compound & symmetry & case & method & remark & result \\
\hline
amorphous HfO2 surface bearing 6.7 OH groups per nm² & - & reaction Hf(NMe2)4 → HfC8H24N4(H)* (in which the surface's O-H bond parts, with what it took from the surface in brackets; Hf(NMe2)4 = tetrakis(dimethylamido)hafnium) at a full inhibitor layer of ethanol (bound by EtOH + OH* → C2H5O* + H2O; 5.9 per nm²), less one molecule per cell,, 1.19 nm² periodic slab, gas held at 10 Pa & transition-state theory on r²SCAN+rVV10 & not checked against measurements; a product has no bond to the surface, and might desorb; one patch of a glass that a learned potential made; the product can fall back, so it assumes a further step that takes 1 s; with estimated vibrations & log10 of the net rate per site in s⁻¹, ignoring competing reactions (150 °C) -20.2; log10 of the net rate per site in s⁻¹, ignoring competing reactions (250 °C) -20.3; log10 of the net rate per site in s⁻¹, ignoring competing reactions (350 °C) -20.4 \\
dissociation of adsorbed CHCCHCHCC into adsorbed CCCHCHCC and H on Mo(111) & - & - & harmonic transition-state theory on RPBE//rev-vdW-DF2 & - & log10 of the forward rate constant in s⁻¹ (200 °C) 8.4; log10 of the forward rate constant in s⁻¹ (300 °C) 9.3; log10 of the forward rate constant in s⁻¹ (400 °C) 9.9; log10 of the backward rate constant in s⁻¹ (300 °C, per site at unit coverages) 5.9 \\
amorphous InGaZnO4 (a-InGaZnO4) & - & Ga atom (neighbours O at 1.83, 1.85, 1.86 and 1.87 Å; nearest metal Zn at 3.08 Å; 2.39 Å from the defect) at interstitial H (charge 0; as H on metal; nearest metals Zn at 1.7 Å, Ga at 2.4 Å, In at 2.7 Å, Zn at 2.8 Å and Ga at 2.9 Å) & HSE06 on r²SCAN geometries & a learned potential made the glass; the structure isn't a minimum in HSE06; this form is never the stable one in HSE06 & net s spin on the atom (in its PAW sphere) -0.002 electrons; net p spin on the atom (in its PAW sphere) -0.004 electrons; net d spin on the atom (in its PAW sphere) 0.000 electrons \\
amorphous Al2O3 bearing 7.2 OH groups per square nanometer & - & surface Al atom (bonded to 5 O; 3.2 Å below the surface's top heavy atom; one of 3 alike) & HSE06 ΔSCF on r²SCAN+rVV10 geometries & one small patch, and a learned potential made the glass; the surface is metastable, as it has a lower form; its calibration, in a metal, may not carry over & core-level Al 2p3/2 binding energy (from the vacuum level, calibrated to one measured line) 79.81 eV \\
β-Si3N4(0001) with 6.0 Si-H and 6.0 NH per nm² & - & surface N atom (bonded to 3 Si; level with the surface's top heavy atom; one of 3 alike) & r²SCAN on r²SCAN+rVV10 geometries & - & Bader charge of N (ground state) -2.32 e; Bader charge of N (with the core hole, counting its charge) -1.73 e \\
(21-32) twin interface in TaN (WC type) & - & - & DFT-PBEsol & not checked against measurements & grain boundary energy 3.460 J/m² \\
amorphous In-Ga-Zn oxide (In:Ga:Zn = 10:1:1) & - & O atom (bonded to 2 In and 1 Ga; 3.97 Å from the defect) at interstitial H (charge -1; as a hydroxyl; nearest metals In at 2.6 Å, In at 2.6 Å, In at 2.6 Å, In at 2.7 Å and In at 3.4 Å) & DFT (r2SCAN) & such values missed their lab check; a learned potential made the glass; it may ionize in a larger cell; metals trap two of the electrons, and in HSE06 such forms are almost never as stable as charge +1 & quadrupole coupling C_Q of ¹⁷O 4.59 MHz; field-gradient asymmetry η 0.48 \\
ordered Hf0.5Zr0.5O2 & Cmmm, No. 65 & C at the Zr position & DD-RSH-CAM & a further charge may be stable & lowest stable charge -2 e \\
gas-phase dissociative ionization e⁻ + AlH3(thf) → AlH2(thf)⁺ + H + 2 e⁻ & - & thf: tetrahydrofuran & r²SCAN-D4//ωB97X-D3(BJ) & not checked against measurements & thermochemical threshold energy at 0 K 8.68 eV \\
pristine p(2×2)-reconstructed Ge(100) with buckled dimers & - & surface Ge atom (bonded to H and 3 Ge; 0.5 Å below the adsorbate-free surface's top heavy atom) beside reacted AsH3 (split into AsH2 (on Ge) and H (on Ge)), surface coverage 0.78 nm⁻² & r²SCAN+rVV10 & other products may be lower & bond length Ge-H 1.54 Å; shortest bond length Ge-Ge 2.45 Å; longest bond length Ge-Ge 2.50 Å \\
(001) silicon with a Si2N2O overlayer & - & Si dangling bond (backed by three Si, a centre of the Pb family) near the interface, 0.8 Å into the Si from interface 1, total charge 0, reaction: Si-H + HF → Si-F + H2 & HISS & one path at one site in one model; an end point may not be fully relaxed; not checked against measurements & energy of the final state relative to the neutral passivated site alone and HF in the gas -0.15 eV; reaction energy from separated reactants to separated products -0.74 eV \\
an O vacancy near the interface of amorphous ZrO2 on amorphous Al2O3 & - & 3.0 Å into the amorphous Al2O3 from interface 1, at a site bonded to 3 Al & hybrid DFT (HSE06) & one site in one model; a metastable level; the glass itself may hold the carrier; not converged with the cell's size; a lower structure may be missing; this method missed its lab check & transition level above valence band of amorphous ZrO2 (+2/+1) 4.79 eV; transition level below conduction band of amorphous ZrO2 (+2/+1) 0.27 eV; transition level above valence band of amorphous Al2O3 (+2/+1) 4.74 eV; transition level below conduction band of amorphous Al2O3 (+2/+1) 0.70 eV \\
the gas-phase ion-pair formation e⁻ + SnMeCl → SnMe⁺ + Cl⁻ + e⁻ & - & - & CCSD(T)//ωB97X-D3(BJ) & not checked against measurements & thermochemical threshold energy at 0 K 7.22 eV \\
gas-phase reaction HCl + Si(NH2)3 → H + SiCl(NH2)3 & - & second reactant: a molecular model of a K centre, which is a threefold Si with an unpaired electron; surface modeled: silicon nitride & transition-state theory with Eckart tunneling on r²SCAN-D4//ωB97X-D3(BJ) & not checked against measurements & log10 of the rate constant in cm³ molecule⁻¹ s⁻¹ (100 °C, high-pressure limit) -15.2; log10 of the rate constant in cm³ molecule⁻¹ s⁻¹ (200 °C, high-pressure limit) -14.7; log10 of the rate constant in cm³ molecule⁻¹ s⁻¹ (300 °C, high-pressure limit) -14.4; log10 of the rate constant in cm³ molecule⁻¹ s⁻¹ (400 °C, high-pressure limit) -14.1 \\
transfer of one hydrogen atom from a ligand of adsorbed Ir(acac)3 onto the Ir(211) surface to leave adsorbed Ir(CH3C(O)CC(CH3)O)(acac)2 & - & acac: acetylacetonate & optB88-vdW//rev-vdW-DF2 & the same calculation in rev-vdW-DF2 missed its lab check & activation barrier from the adsorbed reactant 0.77 eV; energy of the transition state relative to the gas-phase reactant -2.55 eV \\
rhodium vacancy at the silicon-terminated (011) face of RhSi in the MnP structure & - & unreconstructed, termination with the lowest surface energy & DFT (r2SCAN) & not checked against measurements & effective formation energy (against the bulk, stoichiometric crystal at 300 °C) 1.41 eV \\